Simulation summary

Formula & Space group & Case & Functional & DOS within ~0.4 eV of E_F [states/eV per atom] \\
\hline
Ag₁₂InSn₃ & P4/mmm & point defect Snᵢ⁰, 32-atom supercell & r2SCAN+SOC & 0.307 \\
Hf2Ti2SSe7 & P3m1 & neutral S-on-Se antisite (site 5 of 7), 36-atom cell & rVV10 & 0.292 \\